Simulation summary

Within binary-encounter-Bethe (BEB) theory on G0W0 levels//ωB97X-D3(BJ), gaseous GaOF (name: fluorooxogallium) (remark: not checked against measurements) is found to have an electron energy at the peak of the ionization cross section of 100 eV.

Within binary-encounter-Bethe (BEB) theory on G0W0 levels//ωB97X-D3(BJ), gaseous AsO2Br (name: bromodioxoarsenic) (remark: not checked against measurements) is found to have an electron energy at the peak of the ionization cross section of 79 eV.